Computed values

* diamond cubic elemental silicon, substitutional copper (Cu_Si), charge -2, spin 1/2, about Cs symmetry, nucleus: Si with 4 Si at 2.36 to 2.37 Å, 3.94 Å from the atom with the most spin, mean of 2 alike: r2SCAN on HSE06 geometries (remark: the isotropic part lacks core polarization) isotropic hyperfine interaction with the ²⁹Si nucleus -24.2 MHz, ²⁹Si anisotropic hyperfine parameter b (with A∥ = a + 2b) -3.58 MHz